At the r2SCAN meta-GGA level, orthorhombic CaAs2 (Pnma, No. 62) shows a small-sphere absorption in water over the 400–700 nm range of 7.5 μm²/μm³ and a small-sphere absorption in water over the 700–1350 nm range of 3.0 μm²/μm³.

According to r2SCAN+rVV10, Ti3TaSe8 (R-3m) has a small-sphere absorption in water over the 400–700 nm range of 17 μm²/μm³ and a small-sphere absorption in water over the 700–1350 nm range of 5.3 μm²/μm³.